First-principles data

At the rev-vdW-DF2//r²SCAN+rVV10 level, the reaction Al* + 3 F* + 3 SiH4(g) → Al vacancy + AlH3(g) + 3 SiH3F(g) at a top Al atom (originally bonded to 5 F) on α-AlF$_3$, (11$\bar{2}$0) surface (1.39 nm² cell) (remark: r2SCAN+rVV10 missed its lab check on which materials etch) shows a ΔE$_{rxn}$ per atom removed (overall reaction) of 5.33 eV.
At the RPBE//r²SCAN+rVV10 level, the reaction Cd* + 2 F* + 2 CH4(g) → Cd vacancy + Cd(CH3)2(g) + 2 HF(g) at a top Cd atom (originally bonded to 7 F) on CdF$_2$ (111) (1.50 nm² cell) (remark: r2SCAN+rVV10 missed its lab check on which materials etch) shows a ΔE$_{rxn}$ per atom removed (overall reaction) of 3.86 eV.
At the ωB97M-V//r²SCAN+rVV10 level, the reaction Hf* + 4 CH3SH(g) → Hf vacancy holding 4 H + Hf(SCH3)4(g) at a top Hf atom (originally bonded to 6 O) on clean m-HfO$_2$($\bar{1}$11) (1.31 nm² cell) (remark: r2SCAN+rVV10 missed its lab check on which materials etch; the last uptake includes an O atom's return to its site) shows a ΔE$_{rxn}$ per atom removed (overall reaction) of 1.49 eV.
At the r²SCAN+rVV10 level, the reaction Mg* + 2 Cl* + CH3OH(g) → Mg vacancy + MgCl(OCH3)(g) + HCl(g) at a top Mg atom (originally bonded to 5 Cl) on MgCl2(10-14) (1.56 nm² cell) (remark: this method missed its lab check on which materials etch) shows a ΔE$_{rxn}$ per atom removed (overall reaction) of 4.24 eV.
According to ωB97M-V//r²SCAN+rVV10, the reaction In* + 3 F* + H2(g) → In vacancy + InHF2(g) + HF(g) at a top In atom (originally bonded to 3 O and 3 F) on fluorinated bixbyite In2O3(111), with 3.4 F per nm² (1.78 nm² cell) (remark: r2SCAN+rVV10 missed its lab check on which materials etch) has a ΔE$_{rxn}$ per atom removed (overall reaction) of 6.65 eV.
According to rev-vdW-DF2//r²SCAN+rVV10, the reaction Al* + 3 F* + 3 SiCl4(g) → Al vacancy + AlCl3(g) + 3 SiFCl3(g) at a top Al atom (originally bonded to 3 F and 3 O) on fluorinated α-Al2O3(0001), with 10.2 F per nm² (in a rebuilt form of the surface, 1.37 nm² cell) (remark: r2SCAN+rVV10 missed its lab check on which materials etch; the starting site has a lower form; the surface has many rebuilt forms, and lower ones may exist) has a ΔE$_{rxn}$ per atom removed (overall reaction) of 3.31 eV.
At the RPBE//r²SCAN+rVV10 level, the reaction Co* + 4 CO(g) → Co(CO)4(g) at the added Co atom (originally bonded to 3 Co) on Co(0001) with an adatom (1.31 nm² cell) (remark: not checked against measurements) shows a ΔE$_{rxn}$ per atom removed (overall reaction) of -2.96 eV.
According to HSE06-D3(BJ)//r²SCAN+rVV10, the reaction Cu* + CH3OH(g) → Cu vacancy holding 1 H + Cu(OCH3)(g) at a top Cu atom (originally bonded to 1 O) on bare Cu$_2$O(111) surface (1.24 nm² cell) (remark: r2SCAN+rVV10 missed its lab check on which materials etch; its electronic state is in doubt) has a ΔE$_{rxn}$ per atom removed (overall reaction) of 3.75 eV.